First-principles data

AlMo₂(BO₃)₃ (#150) / r2SCAN+U / G: 98 GPa / Young's modulus: 253 GPa
Mn3B4 (Immm) / r2SCAN / magnetization M: 1.01 μ_B/atom
ZrSn₂O₄ (#14) / r2SCAN+rVV10 / magnetization M: 0.00 μ_B/atom
wurtzite MnO, (112̄0) surface / r2SCAN+U / E_surf: 1.14 J m-2
Bi2RuO5 (P1) / r2SCAN+rVV10 / enthalpy of formation: -1.26 eV/atom
Na4SrLa3V6W2O24 (C2) / r2SCAN / crystallographic density D_x: 6.03 g cm⁻³ / ΔE vs. competing phases: 28 meV per atom / cohesive energy: 6.07 eV/atom / total DOS at the Fermi energy: 0.12 per eV per atom
MnGaF3 (R3m) / HSE06 / calculated band gap: 4.51 eV
CeMnInCl₆ (#102) / r2SCAN+U / magnetization M: 0.67 μ_B/atom
GeW₂O₇ (#2) / r2SCAN+U+rVV10 / crystallographic density D_x: 8.51 g cm⁻³
NaSrTiRuO6 (F-43m) / r2SCAN / largest atomic magnetic moment: 1.40 μ_B / volume magnetization μ_0M: 0.00 T / Fermi-level spin polarization magnitude: 0.00 % / energy change from FM to the most stable non-FM ordering: -151.6 meV per magnetic atom
Cu₃Sn₂O₅ (#1) / r2SCAN+rVV10 (remark: the magnetic order is undecided) / largest atomic magnetic moment: 0.57 μ_B / volume magnetization μ_0M: 0.01 T / Fermi-level spin polarization magnitude: 22 % / energy change from FM to the most stable non-FM ordering: 0.0 meV per magnetic atom
MnRhAl₂ (#139), double counting: fixed, bands: r2scan, kelvin: 600 / r2SCAN+DMFT at 600 K with a fixed double counting / DMFT magnetic-ion character of the band-edge states (lesser of the two edge values, 0 if there is no gap or a broad band defines it): 0.00 %
Mn4Pt2Si (Pmmm) / r2SCAN / crystallographic density D_x: 10.02 g cm⁻³ / ΔE vs. competing phases: 123 meV per atom / cohesive energy: 4.60 eV/atom / total DOS at the Fermi energy: 0.50 per eV per atom
Sm₄EuNi₃C (#11) / r2SCAN / enthalpy of formation: -0.22 eV/atom
Fe₃Si₄B (#140) / r2SCAN / enthalpy of formation: 0.10 eV/atom
GdNbSiN4 (P21/c) / r2SCAN / calculated band gap: 1.98 eV
cotunnite-type ZrO₂, (001) surface / r2SCAN / ionization potential (IP): 7.31 eV
B₄CF₈ (#82) / rev-vdW-DF2 / enthalpy of formation: -2.33 eV/atom
Li7CdMn6S7Br7 (P3) / r2SCAN+U+rVV10 / magnetization M: 0.00 μ_B/atom
Be₂AlPN₄ (#31) / AFQMC on the volume (with the RPA's size correction) / auxiliary-field QMC bulk modulus B: 223 GPa / volume from auxiliary-field quantum Monte Carlo: 8.43 Å³/atom / relative AFQMC correction to the equilibrium volume: 0.5 %
NiPd₂Hg (#123), double counting: fixed, bands: r2scan, kelvin: 600 / r2SCAN+DMFT at 600 K with a fixed double counting / DMFT magnetic-ion character of the band-edge states (lesser of the two edge values, 0 if there is no gap or a broad band defines it): 0.00 %
NiAu₄S₃ (#3) / r2SCAN+rVV10 / enthalpy of formation: -0.03 eV/atom
YSn₂TaN₄ (#1) / r2SCAN+rVV10 / V/N: 17.4 Å³/atom
TiIrF₅ (#12) / r2SCAN+U+rVV10 / crystallographic density D_x: 5.69 g cm⁻³ / ΔE vs. competing phases: 94 meV per atom